Computed values

Compound; Space group; System; Method; Mass-weighted displacement ΔQ between the charge states (+3/+2) [amu^½ Å]; Largest displacement of an atom between the charge states (+3/+2) [Å]
4H-SiC; P63mc; Cl on C's site next to vanadium (V, which isn't a vacancy) on Si's site, on the quasi-cubic site of C and the quasi-cubic site of Si, net spin 1 μB at charge +3 and 2 μB at charge +2; HSE06; 1.36; 0.17